Computed values

Calculations on neutral nickel on the tin site (Ni_Sn) (next to 7 Ni) in Ni7Sn8 (P2/m) (supercell of 30 atoms) with r2SCAN yield a near-Fermi-level density of states (DOS, window half-width ≈ 0.4 eV) of 0.522 states/eV per atom.